Calculated properties

We ran r2SCAN+rVV10 on tetragonal (P42/nmc) ZrO2 with Sn on 6.25% of the cation sites (clamped to the polar phase's (111) plane at 0% biaxial strain, in its own lowest orientation, one quasi-random Zr30Sn2O64 cell) (remark: not checked against measurements) and found that its mean high-frequency relative permittivity is 5.06.